Calculated properties

the reaction NH* → H* + N* on Mo(110) precovered with 7.1 NH per nm², 1.12 nm² cell | optB88-vdW//rev-vdW-DF2 (remark: the same calculation in rev-vdW-DF2 missed its lab check on clean surfaces' barriers; the layer rearranges into a higher form than its reference, and a lower one may exist; the layer has a lower arrangement that the search missed; the search may have missed a lower arrangement of the layer) | forward activation barrier from the adsorbed reactant: 1.25 eV